amorphous SiO2 surface with an OH density of 4.1 nm⁻², bis(cyclopentadienyl)cobalt adsorbed on a full inhibitor layer of (dimethylamino)trimethylsilane (bound by SiMe3(NMe2) + H* → SiC3H9* + C2H7N; 2.8 per nm²), less one molecule per cell,, slab cell with a surface area of 1.45 nm²
functional: rev-vdW-DF2//r²SCAN+rVV10
remark: not checked against measurements; one patch of a glass that a learned potential made; the slab has a lower form
energy change on adsorption of the intact molecule (negative if bound): -0.68 eV

amorphous TiO2 surface with an OH density of 4.1 nm⁻², tricarbonyl(trimethylenemethane)ruthenium adsorbed on a full inhibitor layer of butylphosphonic acid (bound by BuPO3H2 + OH* → PC4H10O3* + H2O; 3.4 per nm²), slab cell with a surface area of 1.46 nm²
functional: optB88-vdW//r²SCAN+rVV10
remark: not checked against measurements; one patch of a glass that a learned potential made
energy change on adsorption of the intact molecule (negative if bound): -0.95 eV